Computed values

monoclinic ordered Cd$_{0.2}$Hg$_{0.8}$Se$_{0.4}$S$_{0.2}$Te$_{0.4}$ [Cm, #8]
functional: r2SCAN+D3(BJ)-ATM+SOC
remark: doubtful: it includes the strain energy of another functional's geometry
formation energy from the elements: -0.30 eV/atom

Nb5Ga [P2/m], +1.5% uniaxial strain along [100], other dimensions held
functional: DFT-PBEsol
remark: doubtful: it relaxed to a cell whose proportions differ from the given one's by over 8%
density of states N(E) averaged over approximately E$_{F}$ ± 0.2 eV: 0.859 states/eV per atom
strain energy: 2.759 meV/atom
uniaxial stress σ (positive in tension): 3.463 GPa

Ni2CuIn [P4/mmm]
functional: PET-OMat-S (machine-learned potential)
G$_{H}$: 62.18 GPa
VRH-averaged elastic modulus E: 162.7 GPa
elastic modulus C$_{11}$: 206.8 GPa
elastic modulus C$_{12}$: 97.46 GPa
elastic modulus C$_{13}$: 119.8 GPa
elastic modulus C$_{33}$: 186.7 GPa

tetragonal Al$_{3}$PSb$_{2}$ [I$\bar{4}$m2, #119], -3% equibiaxial strain in (001)
functional: PBEsol+D3(BJ)
calculated E$_{g}$ (direct): 0.695 eV

orthorhombic Sc$_{2}$Ni$_{5}$RhB$_{4}$ [Cmmm, #65]
functional: DFT (r2SCAN)
theoretical density: 6.843 g/cm^3
mean nearest-neighbour (NN) spacing: 2.201 Å
cell length a: 4.825 Å
b-axis length: 8.642 Å
unit-cell parameter c: 6.163 Å
average nearest-neighbor distance around Rh (CN = 4): 2.166 Å

tetragonal NiAl$_{4}$ [I4/mmm, #139]
functional: MS1
formation energy from the elements: -0.28 eV/atom

cubic Zn$_{2}$ZrO$_{4}$ [Fd$\bar{3}$m, #227]
functional: DFT-PBEsol
effective mass of electrons: 0.37 m₀

cubic MgAg$_{4}$Sn [F$\bar{4}$3m, #216]
functional: OFR2
atomic volume: 19.1 Å³ per atom

tetragonal AgCu$_{2}$AsTe$_{4}$ [I$\bar{4}$2m, #121]
functional: MACE-MPA-0 (machine-learned potential)
atomic volume: 28.9 Å³ per atom

tetragonal InLa$_{2}$ [I4/mmm, #139]
functional: DFT (LDA)
calculated band gap: 0.00 eV

orthorhombic TiW$_{3}$ [Immm, #71], using the TiCr$_{3}$ cell parameters
functional: hybrid DFT (HSE06)
calculated band gap: 0.00 eV

tetragonal PdNi$_{2}$Al [P4/mmm, #123], under 7.5 GPa pressure
functional: EAM (force field)
remark: without LO-TO splitting
ω$_{max}$(Γ): 332 cm^-1

Sc2ZrMg [Pmmm]
functional: DFT-PBEsol
remark: without LO-TO splitting
ω$_{max}$(Γ): 233 cm^-1

monoclinic Ag$_{4}$TiTe$_{3}$S [Cm, #8]
functional: hybrid DFT (HSE06)
average nearest-neighbor distance around Te (CN = 5): 2.782 Å
average nearest-neighbor distance around S (CN = 5): 2.523 Å

orthorhombic ordered Cd$_{0.4}$Hg$_{0.6}$S$_{0.6}$Se$_{0.4}$ [Imm2, #44]
functional: HSEsol
calculated band gap: 0.68 eV

tetragonal RuCoGa$_{2}$ [P4/mmm, #123]
functional: WC
density of states N(E) averaged over approximately E$_{F}$ ± 0.2 eV: 0.548 states/eV per atom
mean carrier speed at the Fermi energy: 4.069 10⁵ m/s